* As dangling bond (backed by two Ga and one In) with S in place of the As near the interface of Al2O3 on In0.5Ga0.5As(110), 0.6 Å into the In0.5Ga0.5As from interface 1, the upper (110) face of In0.5Ga0.5As against Al2O3: TASK (remark: one site in one model; one charge is only metastable; the carrier is trapped on other atoms nearby; the same calculation in HSE06 missed its lab check) +1/0 trap level above the In0.5Ga0.5As valence band edge -0.32 eV